First-principles data

Sc3AlSi2 (space group Immm), (001) surface; r2SCAN meta-GGA; surface energy 1.17 J/m2
LuFe4Al8 (space group I4/mmm), gap: HSE06; Meep, on r2SCAN; mask's difference in best focus between two pitches 10.8 nm; contrast of the mask's dense lines 91.2 %
SrMg4Ge2 (space group P42/mnm); r2SCAN meta-GGA; magnetic moment 0.00 μB/atom
Ge3As2P (space group C2/m); HSE06 hybrid DFT; calculated least direct gap 1.09 eV
Si2Te3 (space group P-31m, no. 162); the Boltzmann equation for a metal (r2SCAN, scaled by Ziman's formula, with PBEsol's spin-orbit correction); phonon-limited resistivity at 77 K by Ziman's formula in r2SCAN, with any correction for spin-orbit coupling 30.88 μΩ cm
Sr5Si2N6 (space group C2/c); Slack's formula on r2SCAN's elastic constants; lattice thermal conductivity at 300 K by Slack's formula 2.6 W/(m K)
InScS3 (space group R3c, no. 161), carriers: holes, per-atom: 0.1; r2SCAN meta-GGA; superconducting temperature with 0.1 holes per atom in r2SCAN 3.0 K; superconducting temperature by anisotropic theory with 0.1 holes per atom in r2SCAN 3.3 K; electron-phonon coupling λ with 0.1 holes per atom in r2SCAN 0.59; logarithmic mean energy of the phonons that couple with 0.1 holes per atom in r2SCAN 13.5 meV
NiB (space group Cmcm); isotropic Eliashberg theory in r2SCAN; superconducting temperature by isotropic Eliashberg theory 0.0 K
Tl4As2S5 (space group Cm), wavelength: 2090; at 2090 nm, r2SCAN carried to HSE06's gap by Miller's rule; largest phase-matched effective d at 2090 nm 14.22 pm/V; phase-matched d²/n³ at 2090 nm 9.14 pm²/V²; powder's d at 2090 nm 19.81 pm/V; largest d for like polarisations at 2090 nm 29.70 pm/V
MoAl5 (space group R-3c), (11-20) surface; r2SCAN meta-GGA; work function 4.21 eV
TaCo2B3 (space group Pnma); r2SCAN meta-GGA; width of the hyperbolic range of photon energy 0.00 eV; chroma C* 4; lightness L* 77; redness a* 1; yellowness b* 4; least plasma energy over polarisations 2.34 eV
V2TaO6 (space group P1, no. 1); r2SCAN+U; largest atomic moment 1.46 μB; magnetisation 0.00 T; lead of parallel spins over the best other order -2 meV per magnetic atom
GeCl (space group R-3m, no. 166), temperature: 300; HSE06+D3; lattice thermal conductivity in its best direction at 300 K by the Boltzmann equation in HSE06 2.42 W/(m K); mean lattice thermal conductivity with one isotope of each element at 300 K by the Boltzmann equation in HSE06 1.80 W/(m K); share of the heat-carrying phonons' scattering that is by four-phonon collisions at 300 K by the Boltzmann equation in HSE06 43.0 %; free path beyond which half of the heat is carried at 300 K by the Boltzmann equation in HSE06 5.3 nm
AlGaAg2O4 (space group C2/m, no. 12); r2SCAN meta-GGA; bulk modulus 167 GPa
CaPbZr2O6 (space group P1), (100) surface; r2SCAN meta-GGA (remark: may be polar); surface energy 1.21 J/m2
MoZrN (space group P4/nmm, no. 129); r2SCAN, from the Fermi surface; mean plasma frequency 4.99 eV
InHfCu2 (space group Fm-3m, no. 225); the Boltzmann equation for a metal (r2SCAN, scaled by Ziman's formula, with PBEsol's spin-orbit correction); phonon-limited resistivity at 77 K by Ziman's formula 2.57 μΩ cm
AuNaGe (space group Imm2, no. 44); phonons alone in r2SCAN, at 300 K; mean free path of electrons at 300 K in r2SCAN 10.8 nm
HfLa6O12 (space group R-3, no. 148), (10-11) surface plane; r2SCAN meta-GGA; work function 4.51 eV
UNiGe (space group Pnma); r2SCAN meta-GGA; magnetic moment 0.00 μB/atom
ZrSnO4 (space group P2/c), temperature: 300; Boltzmann equation in the hybrid HSE06; mean lattice thermal conductivity at 300 K by the Boltzmann equation in HSE06 13.60 W/(m K); lattice thermal conductivity in its worst direction at 300 K by the Boltzmann equation in HSE06 11.14 W/(m K); ratio of the best direction's lattice thermal conductivity to the worst's at 300 K by the Boltzmann equation in HSE06 1.37; mean width of the phonons, as a share of their frequency, at 300 K by the Boltzmann equation in HSE06 1.33 %; share of the lattice thermal conductivity that is tunnelling between modes at 300 K by the Boltzmann equation in HSE06 2.87 %
Magnéli phase V5O9 (space group P-1), element: V; PBEsol+U+V; mean U by linear response 6.58 eV; mean V to the ligands by linear response 1.30 eV; d share of the valence-band top by PBEsol+U+V 55 %
Al6Fe6Er (space group Immm, no. 71); r2SCAN+DMFT at 600 K with a fixed double counting; resistivity's change with a tenth of the assumed scattering rate 8 %; paramagnet's power factor at 600 K by DMFT 0.0 μW/(cm K²); paramagnet's electronic thermal conductivity at 600 K by DMFT 10.8 W/(m K)
Y2GeO5 (space group C2/c, no. 15), (110) surface plane; r2SCAN+rVV10 (remark: perhaps lowered by a distortion); surface energy 1.25 J/m2
chalcopyrite CdSiAs2; r2SCAN meta-GGA; lattice thermal conductivity along a at 300 K by the Boltzmann equation in r2SCAN 7.89 W/(m K); lattice thermal conductivity along b at 300 K by the Boltzmann equation in r2SCAN 7.89 W/(m K); lattice thermal conductivity along c at 300 K by the Boltzmann equation in r2SCAN 7.04 W/(m K); free path beyond which half of the heat is carried at 300 K by the Boltzmann equation in r2SCAN 234.3 nm; mean lattice thermal conductivity with one isotope of each element at 300 K by the Boltzmann equation in r2SCAN 7.71 W/(m K); share of the heat-carrying phonons' scattering that is by four-phonon collisions at 300 K by the Boltzmann equation in r2SCAN 14.5 %
Rh6HoGe4 (space group P-6m2, no. 187); r2SCAN, for the best-conducting or the mean polarisation (remark: above a zero of ε1 at 0.60 eV that is too damped to count); energy of the lowest plasmon for the best-conducting or the mean polarisation 20.01 eV
Be4IrV (space group F-43m, no. 216), start: r²SCAN; G₀W₀@r2SCAN; lifetime of electrons at 2 eV by G0W0 2.41 fs; inelastic mean free path of electrons at 2 eV by G0W0 1.0 nm; lifetime of holes at 2 eV by G0W0 10.2 fs; inelastic mean free path of holes at 2 eV by G0W0 2.4 nm; inelastic mean free path of electrons at 5 eV by G0W0 0.8 nm; ratio of majority to minority electrons' paths at 2 eV by G0W0 2.4
HoSe2 (space group P4/nmm, no. 129); r2SCAN+rVV10, for the best-conducting or the mean polarisation (remark: above a zero of ε1 at 2.36 eV that is too damped to count); energy of the lowest plasmon for the best-conducting or the mean polarisation 18.36 eV
InAgTeS (space group I212121, no. 24); HSE06 hybrid DFT; calculated least direct gap 1.16 eV; calculated band gap with spin-orbit coupling 1.01 eV; density 5.44 g/cm³; energy above competing phases 32 meV/atom
rhombohedral Al4C3; AMSET without the carriers' screening of phonons (r2SCAN's bands fitted to HSE06's, with spin-orbit coupling); mobility of holes at 900 K by AMSET 4 cm²/(V s); peak power factor with holes at 900 K by AMSET 13.4 μW/(cm K²); Seebeck coefficient with 10¹⁹ holes per cm³ at 900 K by AMSET 547 μV/K; peak figure of merit with holes at 900 K for an assumed lattice 0.76; mobility of holes at 900 K by AMSET along the second-best axis 5 cm²/(V s); rate at which polar phonons scatter holes in the pure crystal at 900 K 248.4 per ps
AlBi12O20 (space group I23, no. 197); r2SCAN, for the best-conducting or the mean polarisation; energy of the lowest plasmon for the best-conducting or the mean polarisation 0.57 eV
V3Te (space group Pm-3n, no. 223), (321) surface plane; r2SCAN meta-GGA; surface energy 1.89 J/m2